Relaxed structures from a DFT study of Y on Al's site next to Zn on Al's site in Al2O3 (R-3c)

They can include metastable forms and reference structures, such as a clean host or a free molecule. Learned potentials proposed many of the starting structures, and made any amorphous part.

A periodic cell (Al74O114YZn, charge +1, net moment 2 μB), relaxed in HSE06:
190
Lattice="4.7529 10.9763 -4.3267 7.1293 -9.6043 -4.3267 -11.8822 -1.372 -4.3267" pbc="T T T"
O -0.729 -1.481 -11.9
O 1.646 0.118 -11.907
O -0.915 1.377 -11.913
Al -0.004 0.002 -11.068
Al 0.003 -2.744 -10.573
Al -2.364 1.38 -10.576
Al 2.366 1.374 -10.584
O 0.722 -1.265 -9.754
O -1.463 -0.016 -9.756
O 5.49 1.253 -9.756
O 3.122 2.853 -9.754
O -1.65 -5.367 -9.717
O -3.838 -4.099 -9.716
O 0.906 -4.114 -9.724
O -1.646 -2.853 -9.73
O 3.105 -2.853 -9.734
O -4.027 -1.257 -9.739
O 5.478 -1.253 -9.738
O 3.3 0.004 -9.747
O -4.018 1.259 -9.739
O 0.721 1.256 -9.744
O -1.644 2.86 -9.734
O -3.822 4.117 -9.732
O 0.927 4.103 -9.734
O -1.652 5.386 -9.742
Al -4.764 -5.472 -8.88
Al -0.008 -5.49 -8.886
Al -2.38 -1.379 -8.896
Al 2.368 -1.372 -8.938
Al 7.136 -1.323 -8.898
Al -4.731 2.75 -8.887
Al -0.007 2.736 -8.854
Al 4.762 2.719 -8.934
Al -2.371 6.862 -8.893
Al -4.754 -8.22 -8.405
Al -2.384 -4.12 -8.401
Al 2.343 -4.123 -8.415
Al -4.74 0.009 -8.412
Al -0.023 -0.019 -8.444
Al 4.773 -0.02 -8.444
Al 9.517 0.008 -8.416
Al -2.36 4.128 -8.409
Al 2.372 4.115 -8.434
Al -4.76 8.227 -8.396
O -0.927 -9.602 -7.585
O -3.104 -8.344 -7.585
O -0.736 -6.758 -7.578
O -5.485 -6.745 -7.569
O -3.303 -5.49 -7.563
O 1.44 -5.497 -7.564
O -5.489 -4.227 -7.572
O -0.741 -4.244 -7.563
O 4.001 -4.217 -7.565
O 1.624 -2.658 -7.582
O -3.099 -2.636 -7.568
O 6.392 -2.604 -7.56
O -5.638 -1.383 -7.569
O -0.923 -1.387 -7.575
O 3.832 -1.38 -7.579
O 8.585 -1.342 -7.561
O 1.648 -0.165 -7.63
O -3.107 -0.126 -7.577
O 6.406 -0.101 -7.579
O -0.772 1.439 -7.619
O -5.472 1.493 -7.578
O 4.077 1.475 -7.606
O 8.793 1.491 -7.582
O 1.539 2.686 -7.626
O 6.233 2.738 -7.582
O -3.308 2.75 -7.584
O -5.473 4.008 -7.561
O 8.787 4.008 -7.573
O -0.711 4.054 -7.6
O -7.847 5.609 -7.558
O -3.102 5.604 -7.566
O 1.66 5.611 -7.581
O -5.668 6.856 -7.553
O -0.928 6.882 -7.579
O -3.107 8.126 -7.576
O 4.012 3.993 -7.53
Al 2.439 1.288 -6.867
Al -2.423 1.361 -6.762
Al 0.007 5.538 -6.754
Al -7.125 -6.859 -6.722
Al -2.381 -6.865 -6.736
Al 2.361 -6.861 -6.719
Al -4.739 -2.757 -6.728
Al -0.031 -2.773 -6.728
Al 4.754 -2.746 -6.72
Al 9.516 -2.693 -6.705
Al -7.105 1.393 -6.722
Al 7.167 1.359 -6.737
Al -4.75 5.491 -6.724
Al 4.761 5.51 -6.703
Al -2.376 9.609 -6.749
Al 2.382 -9.591 -6.259
Al 2.329 -1.472 -6.311
Al 4.877 2.759 -6.294
Al -2.376 6.865 -6.253
Al -4.754 -5.499 -6.24
Al -0.007 -5.502 -6.247
Al 4.726 -5.486 -6.241
Al -7.116 -1.374 -6.229
Al -2.368 -1.371 -6.249
Al 7.13 -1.369 -6.249
Al -4.752 2.744 -6.241
Al -9.531 2.786 -6.216
Al 7.139 6.843 -6.242
Al 2.371 6.887 -6.247
Y 0.06 2.667 -5.887
O 3.245 0.025 -5.613
O 3.131 2.803 -5.579
O -8.607 1.37 -5.45
O 3.101 -8.116 -5.403
O 0.91 -6.867 -5.395
O 5.672 -6.855 -5.424
O -1.646 -5.611 -5.399
O 3.091 -5.599 -5.394
O 7.838 -5.584 -5.394
O -8.77 -4.012 -5.406
O -4.028 -4.011 -5.408
O 0.72 -4.035 -5.399
O 5.474 -4.004 -5.415
O -1.461 -2.756 -5.409
O 3.289 -2.757 -5.411
O -6.205 -2.743 -5.412
O 0.731 -1.559 -5.409
O -8.78 -1.481 -5.422
O -4.015 -1.491 -5.405
O 5.477 -1.478 -5.404
O -6.414 0.112 -5.394
O -1.603 0.133 -5.423
O 1.264 1.002 -5.394
O -3.892 1.319 -5.427
O 5.682 1.374 -5.416
O -6.412 2.632 -5.411
O -1.94 2.648 -5.385
O -4.068 4.246 -5.395
O 5.506 4.236 -5.407
O 0.863 4.502 -5.373
O -1.453 5.495 -5.408
O 3.337 5.547 -5.388
O 5.501 6.754 -5.392
O 0.716 6.851 -5.423
O 3.106 8.36 -5.403
O 0.931 9.637 -5.411
Al 4.753 -8.226 -4.569
Al -2.383 -4.122 -4.566
Al 2.368 -4.127 -4.554
Al -9.507 0 -4.569
Al -4.771 -0.019 -4.569
Al 0.028 -0.124 -4.514
Al 4.825 0.001 -4.515
Al -2.443 4.168 -4.539
Al 2.411 4.277 -4.479
Al 4.749 8.226 -4.547
Al 2.389 -6.857 -4.084
Al -0.003 -2.79 -4.079
Al -4.746 -2.74 -4.091
Al 4.743 -2.747 -4.081
Al -7.129 1.371 -4.085
Al -2.427 1.382 -4.092
Al 4.791 5.513 -4.073
Al 0.007 5.568 -4.08
Zn 2.344 1.352 -3.697
O -0.677 1.317 -3.367
O -3.102 -2.852 -3.251
O -5.477 -1.26 -3.252
O 4.016 -1.246 -3.258
O 4.162 1.265 -3.263
O 1.559 3.029 -3.29
O -0.928 4.13 -3.292
O 3.836 4.129 -3.256
O 1.645 -5.394 -3.233
O -0.922 -4.126 -3.236
O 3.831 -4.119 -3.244
O 1.646 -2.893 -3.232
O -0.762 -1.294 -3.247
O 1.371 -0.174 -3.159
O -3.297 0.006 -3.249
O -5.488 1.262 -3.237
O -3.13 2.865 -3.205
O 1.657 5.466 -3.197
Al -2.39 -1.37 -2.406
Al 2.386 -1.433 -2.368
Al -0.034 2.777 -2.386
Al 0.016 -0.044 -1.882
O -1.638 -0.09 -1.103
O 0.734 1.492 -1.12
O 0.922 -1.401 -1.03

A periodic cell (Al74O114YZn, net moment 1 μB), relaxed in HSE06:
190
Lattice="4.7529 10.9763 -4.3267 7.1293 -9.6043 -4.3267 -11.8822 -1.372 -4.3267" pbc="T T T"
O -0.73 -1.481 -11.898
O 1.645 0.117 -11.904
O -0.919 1.376 -11.91
Al -0.004 0.004 -11.062
Al 0.001 -2.742 -10.576
Al -2.369 1.376 -10.572
Al 2.368 1.378 -10.581
O -1.463 -0.017 -9.755
O 3.3 0.004 -9.751
O 3.122 2.855 -9.762
O -1.65 -5.37 -9.722
O -3.837 -4.1 -9.717
O 0.905 -4.113 -9.729
O -1.647 -2.854 -9.732
O 3.103 -2.85 -9.731
O -4.025 -1.256 -9.738
O 0.723 -1.265 -9.75
O 5.475 -1.252 -9.734
O -4.019 1.261 -9.734
O 0.719 1.255 -9.748
O 5.485 1.261 -9.747
O -1.646 2.86 -9.735
O -3.828 4.116 -9.732
O 0.925 4.107 -9.739
O -1.656 5.387 -9.744
Al -4.76 -5.476 -8.883
Al -0.01 -5.492 -8.891
Al -2.378 -1.377 -8.896
Al 2.369 -1.362 -8.93
Al 7.131 -1.328 -8.894
Al -4.747 2.746 -8.892
Al 0 2.741 -8.851
Al 4.76 2.744 -8.905
Al -2.375 6.861 -8.892
Al -4.753 -8.222 -8.407
Al -2.383 -4.122 -8.407
Al 2.344 -4.119 -8.418
Al -4.745 0.006 -8.415
Al -0.009 -0.011 -8.43
Al 4.766 -0.004 -8.437
Al 9.512 0.009 -8.411
Al -2.365 4.124 -8.411
Al 2.388 4.11 -8.426
Al -4.761 8.23 -8.401
O -0.927 -9.603 -7.584
O -3.106 -8.343 -7.584
O -0.735 -6.756 -7.58
O -5.487 -6.748 -7.57
O -3.304 -5.489 -7.568
O 1.442 -5.494 -7.569
O -5.487 -4.231 -7.571
O -0.739 -4.242 -7.569
O 4.003 -4.216 -7.567
O 1.623 -2.656 -7.582
O -3.096 -2.639 -7.567
O 6.399 -2.611 -7.561
O -5.626 -1.393 -7.567
O -0.921 -1.385 -7.572
O 3.838 -1.379 -7.575
O 8.586 -1.345 -7.56
O 1.665 -0.151 -7.622
O -3.11 -0.128 -7.576
O 6.403 -0.102 -7.576
O -0.784 1.44 -7.623
O -5.474 1.489 -7.575
O 4.064 1.474 -7.601
O 8.783 1.491 -7.576
O -3.313 2.749 -7.583
O 1.519 2.692 -7.645
O 6.216 2.745 -7.57
O -5.48 4.008 -7.565
O 4.045 4.014 -7.597
O 8.784 4.007 -7.571
O -0.72 4.06 -7.604
O -7.847 5.61 -7.563
O -3.106 5.604 -7.567
O 1.659 5.611 -7.584
O -5.669 6.858 -7.555
O -0.929 6.88 -7.577
O -3.108 8.124 -7.573
Al 2.448 1.346 -6.788
Al -2.426 1.359 -6.759
Al 0.008 5.535 -6.75
Al -7.128 -6.861 -6.722
Al -2.382 -6.864 -6.733
Al 2.359 -6.86 -6.715
Al -4.737 -2.761 -6.726
Al -0.031 -2.775 -6.726
Al 4.758 -2.746 -6.719
Al 9.516 -2.707 -6.714
Al -7.112 1.382 -6.723
Al 7.136 1.377 -6.731
Al -4.755 5.489 -6.727
Al 4.757 5.487 -6.727
Al -2.379 9.611 -6.742
Al 2.376 -9.591 -6.251
Al 2.322 -1.464 -6.31
Al -9.533 2.783 -6.251
Al 4.759 2.759 -6.255
Al -2.377 6.864 -6.25
Al -4.756 -5.501 -6.242
Al -0.008 -5.506 -6.25
Al 4.729 -5.49 -6.242
Al -7.118 -1.373 -6.224
Al -2.371 -1.373 -6.248
Al 7.134 -1.365 -6.249
Al -4.756 2.742 -6.244
Al 7.133 6.845 -6.244
Al 2.375 6.873 -6.242
Y 0.062 2.673 -5.895
O 3.254 -0.01 -5.593
O 3.095 2.68 -5.498
O 3.103 -8.119 -5.399
O 0.924 -6.866 -5.412
O 5.67 -6.857 -5.42
O -1.652 -5.604 -5.415
O 3.097 -5.6 -5.394
O 7.838 -5.584 -5.392
O -8.774 -4.012 -5.406
O -4.031 -4.012 -5.408
O 0.719 -4.042 -5.401
O 5.476 -4.007 -5.416
O -1.465 -2.76 -5.41
O 3.289 -2.762 -5.415
O -6.206 -2.744 -5.407
O 0.725 -1.575 -5.405
O -8.781 -1.487 -5.41
O -4.017 -1.493 -5.401
O 5.483 -1.483 -5.4
O -6.409 0.109 -5.381
O -1.619 0.126 -5.417
O 1.18 0.965 -5.428
O -3.896 1.319 -5.424
O -8.605 1.372 -5.445
O 5.681 1.372 -5.41
O -6.41 2.631 -5.409
O -1.94 2.644 -5.381
O -4.067 4.247 -5.399
O 5.49 4.232 -5.407
O 0.868 4.501 -5.376
O -1.452 5.494 -5.409
O 3.338 5.526 -5.402
O 5.497 6.753 -5.397
O 0.717 6.851 -5.423
O 3.104 8.355 -5.401
O 0.928 9.634 -5.407
Al 4.752 -8.229 -4.565
Al -2.384 -4.126 -4.565
Al 2.37 -4.13 -4.556
Al -9.507 0.003 -4.573
Al -4.771 -0.02 -4.562
Al 2.457 4.155 -4.555
Al 4.749 8.224 -4.553
Al 0.024 -0.126 -4.515
Al 4.83 0.001 -4.506
Al -2.439 4.169 -4.539
Al 2.381 -6.864 -4.078
Al -0.002 -2.792 -4.079
Al -4.748 -2.741 -4.088
Al 4.744 -2.75 -4.081
Al -7.13 1.37 -4.085
Al -2.429 1.378 -4.088
Al 4.775 5.505 -4.085
Al 0.038 5.556 -4.075
Zn 2.386 1.378 -3.824
O 4.022 -1.26 -3.251
O -0.694 1.306 -3.345
O 1.549 3.011 -3.275
O -0.929 4.126 -3.291
O 3.841 4.12 -3.251
O 1.653 -5.389 -3.235
O -0.923 -4.125 -3.239
O 3.833 -4.12 -3.244
O -3.104 -2.853 -3.25
O 1.647 -2.89 -3.234
O -5.479 -1.263 -3.244
O -0.761 -1.297 -3.246
O 1.382 -0.152 -3.168
O -3.301 0.003 -3.243
O 4.174 1.234 -3.222
O -5.487 1.26 -3.235
O -3.132 2.864 -3.204
O 1.671 5.452 -3.205
Al -2.39 -1.374 -2.401
Al 2.383 -1.418 -2.377
Al -0.028 2.769 -2.386
Al 0.019 -0.034 -1.894
O -1.638 -0.095 -1.099
O 0.727 1.491 -1.106
O 0.919 -1.398 -1.036

A periodic cell (Al74O114YZn, charge -1), relaxed in HSE06:
190
Lattice="4.7529 10.9763 -4.3267 7.1293 -9.6043 -4.3267 -11.8822 -1.372 -4.3267" pbc="T T T"
O -0.726 -1.558 -11.877
O 1.65 0.108 -11.897
O -1.028 1.065 -11.784
Al 0.012 -0.108 -10.999
Al -0.006 -2.786 -10.576
Al -2.424 1.297 -10.632
Al 2.429 1.369 -10.567
O -1.629 2.854 -9.776
O 0.903 4.101 -9.786
O -1.638 -5.373 -9.734
O -3.824 -4.091 -9.745
O 0.927 -4.127 -9.73
O -1.648 -2.867 -9.724
O 3.102 -2.856 -9.73
O -4.056 -1.281 -9.689
O 0.73 -1.293 -9.721
O 5.48 -1.267 -9.737
O -1.464 -0.04 -9.654
O 3.298 -0.014 -9.73
O 5.468 1.248 -9.731
O -4.041 1.253 -9.713
O 0.742 1.263 -9.749
O 3.129 2.862 -9.694
O -3.847 4.143 -9.706
O -1.666 5.406 -9.686
Al 0.007 -5.494 -8.89
Al -4.762 -5.428 -8.927
Al -2.392 -1.389 -8.875
Al 2.375 -1.378 -8.884
Al 7.135 -1.368 -8.893
Al -4.749 2.742 -8.891
Al -0.007 2.736 -8.894
Al 4.776 2.755 -8.885
Al -2.384 6.879 -8.878
Al -2.371 -4.12 -8.416
Al 2.38 -4.116 -8.415
Al -4.75 0.006 -8.408
Al -0.024 -0.007 -8.393
Al 4.744 0.002 -8.415
Al 9.5 0.028 -8.393
Al -2.372 4.127 -8.404
Al 2.384 4.104 -8.408
Al -4.763 8.223 -8.415
Y -4.823 -8.263 -8.157
O -0.853 -9.659 -7.59
O -0.695 -6.733 -7.572
O -3.304 -5.492 -7.576
O 1.463 -5.478 -7.572
O -0.725 -4.227 -7.566
O 4.023 -4.211 -7.581
O -5.469 -4.12 -7.591
O -3.092 -2.635 -7.559
O 1.648 -2.635 -7.571
O 6.4 -2.629 -7.58
O 3.822 -1.369 -7.574
O 8.578 -1.377 -7.575
O -5.683 -1.346 -7.562
O 1.64 -0.111 -7.576
O 6.374 -0.126 -7.566
O -5.479 1.489 -7.568
O -0.728 1.488 -7.568
O 4.021 1.481 -7.567
O -3.289 2.746 -7.576
O 1.451 2.743 -7.578
O 6.192 2.751 -7.561
O -5.478 4.001 -7.569
O -0.725 4.003 -7.579
O 4.02 4.008 -7.557
O -7.852 5.568 -7.562
O -3.106 5.601 -7.555
O 1.642 5.59 -7.587
O -5.669 6.846 -7.567
O -0.919 6.869 -7.568
O -3.109 8.111 -7.567
O -2.83 -8.354 -7.535
O -5.632 -6.465 -7.532
O -0.918 -1.382 -7.544
O -3.112 -0.117 -7.549
O 8.68 1.382 -7.495
O 8.764 4.05 -7.508
Al 2.355 -6.866 -6.734
Al -7.206 -6.814 -6.687
Al -2.32 -6.827 -6.708
Al -4.746 -2.701 -6.73
Al 0.004 -2.744 -6.725
Al 4.752 -2.727 -6.732
Al 9.501 -2.741 -6.74
Al -7.126 1.372 -6.733
Al -2.379 1.37 -6.727
Al 2.375 1.37 -6.732
Al 7.084 1.355 -6.717
Al -4.75 5.483 -6.729
Al -0.004 5.49 -6.737
Al 4.756 5.485 -6.732
Al -2.356 9.581 -6.73
Al 2.359 -9.616 -6.256
Al 4.735 -5.454 -6.286
Al -7.122 -1.37 -6.255
Al 7.125 -1.361 -6.254
Al 0 2.745 -6.251
Al -9.496 2.759 -6.264
Al 0.012 -5.472 -6.247
Al -4.784 -5.43 -6.246
Al -2.366 -1.371 -6.24
Al 2.372 -1.37 -6.247
Al -4.751 2.745 -6.249
Al 4.744 2.752 -6.249
Al 2.376 6.843 -6.249
Al -2.38 6.855 -6.246
Al 7.105 6.878 -6.246
O 5.685 -6.769 -5.554
O 7.884 -5.496 -5.482
O 2.937 -8.104 -5.45
O 0.887 -6.826 -5.4
O -1.651 -5.594 -5.41
O 3.104 -5.587 -5.41
O -8.779 -4.003 -5.403
O -4.024 -3.992 -5.403
O 0.731 -3.996 -5.407
O 5.468 -3.961 -5.43
O -1.456 -2.752 -5.405
O -6.206 -2.731 -5.398
O 3.288 -2.734 -5.407
O -8.761 -1.501 -5.415
O -4.019 -1.478 -5.403
O 0.728 -1.484 -5.419
O 5.467 -1.464 -5.42
O -6.392 0.112 -5.423
O -1.647 0.114 -5.409
O 3.1 0.115 -5.415
O -8.563 1.374 -5.423
O -3.828 1.374 -5.413
O 0.919 1.372 -5.415
O 5.658 1.378 -5.405
O -6.395 2.637 -5.413
O -1.648 2.631 -5.419
O 3.099 2.632 -5.413
O -4.022 4.23 -5.415
O 0.731 4.231 -5.429
O 5.484 4.228 -5.403
O -1.458 5.49 -5.427
O 3.301 5.473 -5.419
O 0.721 6.746 -5.42
O 5.473 6.744 -5.405
O 3.098 8.285 -5.405
O 0.916 9.6 -5.414
Zn 4.718 -8.266 -4.78
Al -2.377 -4.115 -4.561
Al 2.378 -4.114 -4.56
Al -9.455 -0.02 -4.59
Al -4.75 0.009 -4.566
Al -0.002 -0.005 -4.569
Al 4.745 0.009 -4.568
Al -2.368 4.116 -4.58
Al 2.373 4.116 -4.574
Al 4.735 8.223 -4.565
Al 2.408 -6.868 -4.081
Al -4.748 -2.743 -4.085
Al -0.001 -2.75 -4.091
Al 4.753 -2.727 -4.086
Al -7.127 1.365 -4.092
Al -2.373 1.377 -4.077
Al 2.369 1.375 -4.088
Al 0.005 5.499 -4.1
Al 4.755 5.477 -4.088
O -0.921 -4.129 -3.254
O -0.72 -1.278 -3.276
O 1.466 -0.021 -3.272
O -5.492 1.256 -3.276
O -0.719 1.256 -3.256
O -3.128 2.866 -3.274
O 1.651 2.869 -3.265
O -0.921 4.14 -3.302
O 1.666 5.396 -3.281
O 1.648 -5.374 -3.24
O 3.796 -4.073 -3.232
O -3.1 -2.865 -3.248
O 1.634 -2.851 -3.241
O -5.466 -1.268 -3.243
O 4.024 -1.25 -3.248
O -3.292 0.003 -3.237
O 4.017 1.265 -3.249
O 3.837 4.112 -3.25
Al -2.358 -1.393 -2.396
Al 2.382 -1.376 -2.407
Al 0.002 2.776 -2.403
Al 0.024 -0.019 -1.941
O 0.806 1.442 -1.16
O 0.935 -1.392 -1.082
O -1.58 -0.266 -1.12

A periodic cell (Al74O114YZn, charge +1, net moment 2 μB), relaxed in DD-r2SCAN (32.2% exact exchange):
190
Lattice="4.7188 10.8976 -4.2966 7.0782 -9.5354 -4.2966 -11.797 -1.3622 -4.2966" pbc="T T T"
O -0.724 -1.471 -11.818
O 1.633 0.116 -11.824
O -0.906 1.366 -11.831
Al -0.004 0.001 -10.99
Al 0.003 -2.725 -10.503
Al -2.345 1.371 -10.503
Al 2.348 1.365 -10.511
O -1.639 -5.329 -9.65
O 0.897 -4.086 -9.66
O -1.634 -2.832 -9.663
O 3.082 -2.834 -9.669
O 0.717 -1.257 -9.688
O -3.998 -1.248 -9.671
O 5.437 -1.243 -9.67
O -1.453 -0.016 -9.688
O 3.273 0.004 -9.679
O 0.718 1.248 -9.671
O 5.447 1.247 -9.685
O -3.987 1.251 -9.673
O -1.63 2.838 -9.665
O 3.098 2.831 -9.687
O -3.795 4.087 -9.666
O 0.921 4.072 -9.662
O -1.64 5.347 -9.674
O -3.812 -4.069 -9.648
Al 2.351 -1.366 -8.879
Al 4.726 2.708 -8.869
Al -0.009 -5.451 -8.826
Al -4.731 -5.432 -8.817
Al -2.363 -1.37 -8.833
Al 7.083 -1.311 -8.836
Al -4.697 2.73 -8.826
Al -0.006 2.719 -8.781
Al -2.354 6.811 -8.831
Al 2.325 -4.096 -8.361
Al -4.703 0.012 -8.356
Al -0.025 -0.019 -8.385
Al 4.736 -0.017 -8.385
Al 9.448 0.007 -8.36
Al -2.341 4.096 -8.35
Al 2.364 4.085 -8.371
Al -4.721 -8.161 -8.346
Al -2.369 -4.091 -8.343
Al -4.727 8.166 -8.339
O 1.634 -0.172 -7.576
O -0.763 1.427 -7.561
O 1.536 2.672 -7.557
O -0.921 -9.534 -7.534
O -3.084 -8.284 -7.532
O -5.446 -6.698 -7.516
O -0.733 -6.711 -7.527
O -3.28 -5.451 -7.51
O 1.429 -5.459 -7.515
O -5.451 -4.196 -7.52
O -0.737 -4.214 -7.512
O 3.971 -4.186 -7.514
O -3.077 -2.618 -7.516
O 1.609 -2.646 -7.533
O 6.345 -2.584 -7.508
O -5.594 -1.371 -7.515
O -0.916 -1.378 -7.523
O 3.802 -1.372 -7.526
O 8.523 -1.331 -7.508
O -3.084 -0.124 -7.525
O 6.358 -0.099 -7.526
O -5.434 1.481 -7.527
O 4.04 1.462 -7.543
O 8.732 1.479 -7.529
O -3.285 2.729 -7.534
O 6.194 2.715 -7.534
O -5.435 3.979 -7.511
O -0.706 4.024 -7.543
O 3.997 3.963 -7.49
O 8.725 3.979 -7.521
O -7.793 5.567 -7.508
O -3.08 5.563 -7.514
O 1.65 5.571 -7.529
O -5.627 6.805 -7.502
O -0.921 6.832 -7.526
O -3.087 8.068 -7.524
Al 2.405 1.268 -6.82
Al -7.074 -6.81 -6.674
Al -2.365 -6.816 -6.685
Al 2.342 -6.813 -6.673
Al -0.034 -2.757 -6.682
Al -4.704 -2.738 -6.679
Al 4.72 -2.726 -6.675
Al 9.448 -2.671 -6.656
Al 7.117 1.349 -6.691
Al -7.056 1.382 -6.678
Al -2.404 1.353 -6.715
Al -4.717 5.45 -6.679
Al 0.008 5.495 -6.708
Al 4.726 5.464 -6.667
Al -2.361 9.54 -6.7
Al 2.308 -1.478 -6.276
Al 4.847 2.744 -6.264
Al 2.362 -9.522 -6.216
Al -4.719 -5.462 -6.195
Al -0.007 -5.464 -6.206
Al 4.69 -5.447 -6.2
Al -7.067 -1.364 -6.186
Al -2.352 -1.359 -6.206
Al 7.078 -1.359 -6.207
Al -4.719 2.722 -6.2
Al -9.464 2.767 -6.17
Al -2.359 6.815 -6.212
Al 2.354 6.838 -6.207
Al 7.087 6.791 -6.201
Y 0.061 2.643 -5.814
O 3.243 0.008 -5.581
O 3.11 2.785 -5.518
O 3.081 -8.059 -5.367
O 0.908 -6.818 -5.365
O 5.631 -6.806 -5.387
O -1.634 -5.57 -5.366
O 3.07 -5.558 -5.358
O 7.781 -5.543 -5.356
O -8.707 -3.985 -5.369
O -3.999 -3.984 -5.371
O 0.714 -4.009 -5.364
O 5.436 -3.976 -5.38
O -6.163 -2.723 -5.374
O -1.452 -2.737 -5.373
O 3.264 -2.741 -5.375
O 0.727 -1.553 -5.374
O -8.719 -1.469 -5.387
O -3.987 -1.48 -5.368
O 5.438 -1.466 -5.366
O -6.371 0.11 -5.359
O -1.59 0.133 -5.387
O 1.27 0.989 -5.351
O -3.869 1.307 -5.391
O -8.549 1.357 -5.415
O 5.641 1.367 -5.38
O -6.368 2.613 -5.375
O -1.938 2.63 -5.35
O -4.041 4.214 -5.36
O 5.467 4.203 -5.372
O -1.444 5.456 -5.371
O 3.312 5.504 -5.354
O 5.461 6.704 -5.357
O 0.71 6.807 -5.386
O 3.084 8.299 -5.367
O 0.923 9.569 -5.374
O 0.863 4.478 -5.336
Al 4.72 -8.168 -4.537
Al -2.366 -4.094 -4.535
Al 2.35 -4.1 -4.522
Al 0.037 -0.122 -4.49
Al -9.441 -0.001 -4.535
Al -4.739 -0.02 -4.537
Al 4.804 0.002 -4.475
Al -2.43 4.138 -4.509
Al 4.714 8.164 -4.517
Al 2.387 4.264 -4.435
Al 2.374 -6.809 -4.06
Al -0.003 -2.769 -4.052
Al -4.713 -2.721 -4.063
Al 4.71 -2.728 -4.055
Al -7.079 1.36 -4.058
Al -2.412 1.37 -4.067
Al 0.003 5.533 -4.055
Al 4.757 5.473 -4.051
Zn 2.311 1.34 -3.637
O -0.669 1.314 -3.352
O 1.543 3.013 -3.27
O -0.921 4.099 -3.274
O 1.637 -5.357 -3.213
O -0.915 -4.096 -3.216
O 3.805 -4.09 -3.222
O 1.633 -2.874 -3.211
O -3.081 -2.83 -3.23
O -5.44 -1.252 -3.229
O -0.759 -1.283 -3.229
O 3.988 -1.237 -3.236
O -3.274 0.006 -3.227
O -5.45 1.251 -3.216
O 4.127 1.259 -3.249
O -3.109 2.843 -3.183
O 3.807 4.101 -3.233
O 1.641 5.433 -3.172
O 1.359 -0.185 -3.136
Al -2.374 -1.36 -2.391
Al 2.368 -1.428 -2.351
Al -0.036 2.759 -2.367
Al 0.014 -0.049 -1.873
O -1.626 -0.089 -1.097
O 0.729 1.479 -1.117
O 0.914 -1.393 -1.022
